1. WNi6Sb (space group P-3m1): r2SCAN formation energy -0.01 eV/atom
2. NaSiO(OH)3 (space group P-31c): the RPA on parting layers (on PBEsol's orbitals, with r²SCAN+rVV10's spacing and relaxation) exfoliation energy by the RPA 154.6 meV/Å²
3. chalcopyrite ZnSnN2 (space group I-42d): r2SCAN shear modulus 69 GPa, Young's modulus 179 GPa
4. KMn5Ge3 (space group P4/mmm): r2SCAN bulk modulus 50 GPa